* magnesium tantalum nitride (MgTa4N3) in P-3: r2SCAN with HSE06's edges r2SCAN electron SBH in contact with GaN(10−10) using band edges from HSE06 1.95 eV, hole Schottky barrier at the interface with GaN(10−10) from r2SCAN using HSE06 band edges 1.25 eV